Calculated properties

| Crystal | Symmetry | Functional | Result |
|---|---|---|---|
| orthorhombic CsCuMnSe₂ | Cmme | r²SCAN+rVV10 | hole mass (along a) 1.4 m_e; hole mass (along c) 2.2 m_e; hole mass (along b) 4.9 m_e |
| orthorhombic Na₂TeCl₅ | Cmcm | r²SCAN+rVV10 | wavelength (dip in reflectance) 400 nm; reflectance (dip in reflectance) 12 % |
| tetragonal Sr₂Y₂Ge₂O | I4/mmm | DFT-r2SCAN | states at the Fermi level per eV per atom of its element (Sr 4d) 0.030; states at the Fermi level per eV per atom of its element (Y 4d) 0.077; states at the Fermi level per eV per atom of its element (Ge 4s) 0.004; states at the Fermi level per eV per atom of its element (Ge 4p) 0.17; states at the Fermi level per eV per atom of its element (O 2p) 0.013 |
| Cs2Cu3PdF12 | R-3m | r²SCAN+U | nearest neighbours (Cu–F) 1.90 Å; nearest neighbours (Pd–F) 1.92 Å; nearest neighbours (Cs–F) 3.09 Å |